First-principles data

Zn(C2H5)(hfac)* → Zn(C2H5)* + hfac* on the Rh(111) surface (hfac: hexafluoroacetylacetonate) was studied in rev-vdW-DF2 (remark: this method missed its lab check), where its intrinsic activation energy of the surface step, from the adsorbed reactant equals 0.18 eV and its energy of the activated complex relative to the reactant in the gas phase equals -2.39 eV.
the I-transfer step from adsorbed MoI2 to the Mo(321) surface, MoI2* → MoI* + I* was studied in rev-vdW-DF2 (remark: this method missed its lab check; DFT didn't follow the whole path), where its intrinsic activation energy of the surface step, from the adsorbed reactant equals 0.23 eV.
the F-transfer step from adsorbed SiF(CH3)2 to the Ru(0001) surface, SiF(CH3)2* → Si(CH3)2* + F* was studied in rev-vdW-DF2 (remark: this method missed its lab check), where its intrinsic activation energy of the surface step, from the adsorbed reactant equals 0.87 eV.